We ran r2SCAN meta-GGA on YSc3Zn4 (P4/mmm, #123) and found that its ab-plane electron-phonon resistivity at 300 K is 31.72 μΩ·cm, its 300 K lattice-scattering resistivity along c is 40.05 μΩ·cm, its electron-phonon mass enhancement parameter λ is 0.394 and its mean free path le of conduction electrons at 300 K is 3.970 nm.